Calculated properties

According to DFT (r2SCAN), KBiTeO6 [P312] has a volume of 16.7 Å³/atom.

According to r²SCAN+U+rVV10, CuSiO3 [Pmma] has a formation energy of -2.15 eV/atom.

At the r²SCAN+rVV10 level, the (0001) surface of Cs3Ag3Sb2 [R-3m] shows a surface energy of 0.27 J/m2.

According to DFT (r2SCAN), rhombohedral Ti₃CH₂ [R3m] has a bulk modulus of 160 GPa.

According to DD-r²SCANH with spin-orbit coupling, rhombohedral bismuth trisulfide (Bi₂S₃) [R3̄m] has a calculated band gap of 0.93 eV. In the lab, Bi2S3 (Pnma) shows a band gap of 1.33 eV.

At the DFT (r2SCAN) level, the (021) surface of orthorhombic yttrium selenide fluoride (YSeF) [Cmcm] shows a surface energy of 0.51 J/m2.

According to DFT (r2SCAN), the (11-21) surface of Pd6Si2As [P-62m] (remark: on the PdAs side of (11−21), next to Pd, at a higher saddle than the lowest, with the bond at 1.72 Å) has a transition-state energy for splitting H2S in r2SCAN of -0.48 eV.

At the hybrid DFT (HSE06) level, triclinic Sr₁₆AcBi₈Sc₇O₄₈ [P1̄] shows a calculated band gap of 3.46 eV.

According to DFT (r2SCAN), monoclinic Sc₆Mg₆ReAu₁₁Sn₁₂ [Pm] has a volume of 22.4 Å³/atom.

At the DFT (PBEsol) level, Ba2Ca13Pt6In3 [C2/m] shows a net magnetic moment of 0.00 μB/atom.

At the r²SCAN+rVV10 level, tetragonal Sr₂CBi [I4̄2d] shows a calculated least direct gap of 1.39 eV.

At the SCAN level, triclinic Cu₄Al₄TeS₇ [P1] shows a volume of 19.2 Å³/atom.